When In4N2AsSb (P-4m2) (+0.5% uniaxial strain along [100]) is calculated with r2SCAN meta-GGA, the volume is 22.7 Å³ per atom.
When Cd3Zn3S2Se4 (Pm) is calculated with MGGAC, the mean electron effective mass is 0.18 electron masses.